DFT results

crystal & space group & theory & result \\
\hline
Ti$_8$VSb$_2$ & Immm, no. 71 & DFT (r2SCAN) & product of resistivity and electron mean free path along the least favourable axis 46.0 ×10⁻¹⁶ Ω m² \\
Sc$_4$MgAgGa$_2$ & R$\bar{3}$m, no. 166 & DFT (r2SCAN) & electric field gradient V$_{zz}$ at Mg -0.38 ×10²¹ V/m²; asymmetry parameter of the electric field gradient at Mg 0.00; magnitude of the Mg quadrupole coupling constant 1.81 MHz; Mg NQR frequency ν$_{NQR}$ (highest line) 0.544 MHz; electric field gradient V$_{zz}$ at Ag 2.63 ×10²¹ V/m²; asymmetry parameter of the electric field gradient at Ag 0.00 \\
MnAl(HPO$_4$)$_2$(OH)·6H$_2$O & P$\bar{1}$, no. 2 & r2SCAN+U+rVV10 & in-plane electron effective mass 0.53 m0; electron DOS mass m$_{de}$ 0.33 m0; conduction band effective density of states N$_c$ at room temperature 4.7e+18 cm⁻³; energy distance to the next-lowest conduction band with the same spin orientation 1.67 eV; separation between E$_c$↑ and E$_c$↓ 0.13 eV; valence band DOS mass 11 m0 \\
CsLiBeH$_4$ & P2$_1$/m, no. 11 & DFT (r2SCAN) & electron effective mass m* 0.80 m0 \\